Task: estimate the transition-state theory with Eckart tunneling on r2SCAN-D4//ωB97X-D3(BJ) result for the protonolysis reaction WOCl4(g) + HBr(g) → WOBrCl3(g) + HCl(g) (remark: the same calculation in ωB97M-V missed its lab check on rates).
Answer: log10 rate constant (cm3 molecule-1 s-1, 100 °C, high-P limit) -18.0, log10 rate constant (cm3 molecule-1 s-1, 200 °C, high-P limit) -17.0, log10 rate constant (cm3 molecule-1 s-1, 300 °C, high-P limit) -16.3 and log10 rate constant (cm3 molecule-1 s-1, 400 °C, high-P limit) -15.8

Q: What does HSE06 (partly with r2SCAN force constants) + T-matrix and Boltzmann transport give for interstitial Ni in zinc-blende AlP in F-43m (neutral, 1e20 defects/cm³, 300 K, relaxation-time approximation) (remark: the same calculation in r2SCAN missed its lab check; rough, as an atom is too loosely held to be harmonic)?
A: The frequency at which the cumulative κL reaches 50% of its total is 3.1 THz and the phonon mean free path at 50% cumulative thermal conductivity is 140 nm.

Q: What does rev-vdW-DF2 give for an ordered monolayer of the alcohol C12H26O (R-OH → RO* + H*, R = dodecyl, H* on a surface anion) on bare (1-102) surface of α-Al2O3 (areal density 2.74 nm⁻², 2-molecule supercell) (remark: not checked against measurements)?
A: The monolayer formation energy per molecule from the uncoated substrate and the vapor (negative values favorable) is -2.60 eV and the ΔE_rxn per unit area (vs uncoated surface + gas, negative if exothermic) is -7.1 eV/nm².

Q: What does r2SCAN give for a Ga dangling bond (backed by two As and one O) with Si in place of the Ga near the interface of Al2O3 on Ga-terminated GaAs(001) (0.7 Å into the GaAs from interface 1, the upper cation-terminated (001) face of GaAs against Al2O3) (remark: one site in one model; one charge is only metastable; the same calculation in HSE06 missed its lab check)?
A: The (0/-1) charge transition level above the VBM of GaAs is 2.12 eV.